{"compound": "2H-MoSe2 (P63/mmc) with V on 2% of the Mo sites (3.2×10²⁰ cm⁻³)", "system": "bulk layered crystal, periodic array of neutral dopants, at the undoped r2SCAN+rVV10 lattice", "method": "r2SCAN on r2SCAN+rVV10 geometries", "remark": "not checked against measurements", "difference in Fermi level depth in the valence band (with SOC minus without, undoped host, rigid bands, equal hole count) [eV]": 0.001}
{"compound": "4H-SiC (P63mc) with P on 2.08% of the Si sites (1.0×10²¹ cm⁻³)", "system": "periodic array of neutral dopants, site beside 4 C (quasi-cubic), at the undoped r2SCAN lattice, site symmetry 3m", "method": "DFT (r2SCAN)", "remark": "not checked against measurements; another form is close in energy, and other methods may prefer it", "shift of the Fermi level relative to the conduction band edge due to spin-orbit coupling (rigid-band undoped host, same electron count) [eV]": 0.000}
{"compound": "3C-SiC (F-43m) with Te on 3.7% of the Si sites (1.8×10²¹ cm⁻³)", "system": "periodic array of neutral dopants, at the undoped r2SCAN lattice, site symmetry -43m", "method": "DFT (r2SCAN)", "remark": "not checked against measurements; another form is close in energy, and other methods may prefer it", "shift of the Fermi level relative to the conduction band edge due to spin-orbit coupling (rigid-band undoped host, same electron count) [eV]": 0.000}
{"compound": "2H-WS2:Cl (P63/mmc, [Cl] = 5.7×10²⁰ cm⁻³, 1.56% of S sites)", "system": "bulk layered crystal, periodic array of neutral dopants, at the undoped r2SCAN+rVV10 lattice", "method": "r2SCAN on r2SCAN+rVV10 geometries", "remark": "not checked against measurements", "shift of the Fermi level relative to the conduction band edge due to spin-orbit coupling (rigid-band undoped host, same electron count) [eV]": -0.004}